DFT results

Task: estimate the ωB97M-V//ωB97X-D3(BJ) result for gaseous Y(OEt)3 (name: triethoxoyttrium).
Answer: energy of the relaxed cation relative to the cation at the neutral geometry -0.72 eV and anion relaxation energy (E_relaxed − E_neutral geometry) -0.19 eV

Q: What does ωB97M-V//ωB97X-D3(BJ) give for gaseous TeH(hmds) (name: (bis(trimethylsilyl)amido)hydridotellurium)?
A: The energy of the relaxed cation relative to the cation at the neutral geometry is -0.77 eV.